1. clean Si(001)-2×1, band of the rock of SiH2 bonded to C and Ge (mixed with the rock of CH3 bonded to Si; one mode per cell) at the reacting site after the step SiH3CH3(g) → SiH2CH3* + H* (at neighbouring atoms of two dimers in one row (bare Ge and bare Ge)), 2.4 nm² cell: rev-vdW-DF2 (remark: not checked against measurements; the product may have lower forms) IR band intensity per simulation cell (electric field along the surface normal) 0.0 km/mol
2. α-cristobalite SiO₂(101) slab bearing 4.9 single silanols (≡Si-OH) per square nanometer of surface, band of the bend of OH bonded to Si (the lower in wavenumber of 2 such; one mode per cell) at the reacting site before the step Mo(CO)6 → Mo(CO)5* + CO, cell area 1.6 nm²: rev-vdW-DF2 (remark: not checked against measurements) IR band intensity per simulation cell (electric field along the surface normal) 76 km/mol